First-principles data

We ran r2SCAN on intermetallic YZrBi in I4/mmm and found that its N(E) within ~0.4 eV of EF is 0.910 states/eV per atom.